SrPt2SnSi [P4/nmm], 119Sn Mössbauer spectrum by r2SCAN → δ_IS (Sn, rel. to CaSnO3 or SnO2) 1.81 mm/s, quadrupole splitting ΔE_Q of Sn 1.07 mm/s, V_zz at the Sn nucleus -12.9 ×10²¹ V/m², (V_xx − V_yy)/V_zz at the Sn site 0.00
antiperovskite Mn3SnN [Pm-3m], Mössbauer hyperfine parameters of 119Sn by r2SCAN → δ_IS (Sn, rel. to CaSnO3 or SnO2) 1.76 mm/s, quadrupole splitting ΔE_Q of Sn -0.38 mm/s, V_zz at the Sn nucleus 4.63 ×10²¹ V/m², (V_xx − V_yy)/V_zz at the Sn site 0.00
Li2Sn(OH)6·2H2O [P21/c], Mössbauer hyperfine parameters of 119Sn by r2SCAN → δ_IS (Sn, rel. to CaSnO3 or SnO2) 0.07 mm/s, quadrupole splitting ΔE_Q of Sn -0.31 mm/s, V_zz at the Sn nucleus 3.53 ×10²¹ V/m², (V_xx − V_yy)/V_zz at the Sn site 0.55
Cl5 K2 Na1 Sn1 [Cmc21], Mössbauer hyperfine parameters of 119Sn by r2SCAN+rVV10 → δ_IS (Sn, rel. to CaSnO3 or SnO2) 4.14 mm/s, quadrupole splitting ΔE_Q of Sn -0.58 mm/s, V_zz at the Sn nucleus 6.79 ×10²¹ V/m², (V_xx − V_yy)/V_zz at the Sn site 0.43
Sr5Sn2Bi2 [Cmce], 119Sn Mössbauer spectrum by r2SCAN+rVV10 → δ_IS (Sn, rel. to CaSnO3 or SnO2) 2.03 mm/s, quadrupole splitting ΔE_Q of Sn -0.33 mm/s, V_zz at the Sn nucleus 3.92 ×10²¹ V/m², (V_xx − V_yy)/V_zz at the Sn site 0.36
Nb2 Sn3 Zr3 [P63/mcm], Mössbauer hyperfine parameters of 119Sn by r2SCAN → δ_IS (Sn, rel. to CaSnO3 or SnO2) 1.61 mm/s, quadrupole splitting ΔE_Q of Sn -0.91 mm/s, V_zz at the Sn nucleus 10.3 ×10²¹ V/m², (V_xx − V_yy)/V_zz at the Sn site 0.63
In7 Sn1 [Fm-3m], Mössbauer hyperfine parameters of 119Sn by r2SCAN → δ_IS (Sn, rel. to CaSnO3 or SnO2) 2.86 mm/s, quadrupole splitting ΔE_Q of Sn 0.00 mm/s
Bi2 Pd6 Sn1 [I4mm], Mössbauer hyperfine parameters of 119Sn by r2SCAN → δ_IS (Sn, rel. to CaSnO3 or SnO2) 1.61 mm/s, quadrupole splitting ΔE_Q of Sn 0.14 mm/s, V_zz at the Sn nucleus -1.66 ×10²¹ V/m², (V_xx − V_yy)/V_zz at the Sn site 0.00
ZrNi6Sn [P4/mmm], 119Sn Mössbauer spectrum by r2SCAN → δ_IS (Sn, rel. to CaSnO3 or SnO2) 1.37 mm/s, quadrupole splitting ΔE_Q of Sn -0.03 mm/s, V_zz at the Sn nucleus 0.35 ×10²¹ V/m², (V_xx − V_yy)/V_zz at the Sn site 0.00
La1 Pd2 Sn1 [Pnma], Mössbauer hyperfine parameters of 119Sn by r2SCAN → δ_IS (Sn, rel. to CaSnO3 or SnO2) 1.62 mm/s, quadrupole splitting ΔE_Q of Sn -0.93 mm/s, V_zz at the Sn nucleus 10.8 ×10²¹ V/m², (V_xx − V_yy)/V_zz at the Sn site 0.46
Au3 Ba2 In4 Sn1 [P-4m2], Mössbauer hyperfine parameters of 119Sn by r2SCAN → δ_IS (Sn, rel. to CaSnO3 or SnO2) 2.28 mm/s, quadrupole splitting ΔE_Q of Sn 1.23 mm/s, V_zz at the Sn nucleus -14.8 ×10²¹ V/m², (V_xx − V_yy)/V_zz at the Sn site 0.00
YAuSnS3 [Pnma], 119Sn Mössbauer spectrum by r2SCAN → δ_IS (Sn, rel. to CaSnO3 or SnO2) 3.31 mm/s, quadrupole splitting ΔE_Q of Sn 0.80 mm/s, V_zz at the Sn nucleus -8.71 ×10²¹ V/m², (V_xx − V_yy)/V_zz at the Sn site 0.80
Co1 Rh1 Sn1 Ti1 [F-43m], Mössbauer hyperfine parameters of 119Sn by r2SCAN → δ_IS (Sn, rel. to CaSnO3 or SnO2) 1.18 mm/s, quadrupole splitting ΔE_Q of Sn 0.00 mm/s
ordered RuSn0.5Si0.5 [P4/mmm], Mössbauer hyperfine parameters of 119Sn by r2SCAN → δ_IS (Sn, rel. to CaSnO3 or SnO2) 1.46 mm/s, quadrupole splitting ΔE_Q of Sn 0.45 mm/s, V_zz at the Sn nucleus -5.37 ×10²¹ V/m², (V_xx − V_yy)/V_zz at the Sn site 0.00
Sr2Ag3Zn4Sn [P-4m2], 119Sn Mössbauer spectrum by r2SCAN → δ_IS (Sn, rel. to CaSnO3 or SnO2) 1.92 mm/s, quadrupole splitting ΔE_Q of Sn 0.86 mm/s, V_zz at the Sn nucleus -10.4 ×10²¹ V/m², (V_xx − V_yy)/V_zz at the Sn site 0.00
Ca2 Rh5 Sn4 [Fmmm], Mössbauer hyperfine parameters of 119Sn by r2SCAN → δ_IS (Sn, rel. to CaSnO3 or SnO2) 1.75 mm/s, quadrupole splitting ΔE_Q of Sn 1.71 mm/s, V_zz at the Sn nucleus -19.4 ×10²¹ V/m², (V_xx − V_yy)/V_zz at the Sn site 0.63